DFT results

r2SCAN meta-GGA run on trigonal La₅CuTi₃O₁₅ (space group P3c1), bands: r2scan finished: frontier d-band width W = 0.15 eV, dominant hopping parameter t for the frontier d bands = 0.023 eV, spread in frontier d-orbital energies ε_d = 0.00 eV